Computed values

| compound | space group | functional | remark | result |
|---|---|---|---|---|
| Sc₂ZnTiO₆ | R3̄, No. 148 | r2SCAN+D3(BJ)-ATM | doubtful | conduction-band effective mass 1.83 mₑ |
| Hf₃VCN₂ | I4mm, No. 107 | hybrid DFT (HSE06) | - | cell volume per atom 12.7 Å^3/atom |
| ScZrRuZn | F4̄3m, No. 216 | DFT (r2SCAN) | doubtful | Fermi velocity averaged over the Fermi surface 3.748 10⁵ m/s |
| BaCrF₆ | R3̄m, No. 166 | SOGGA11 | - | theoretical energy band gap 0.00 eV |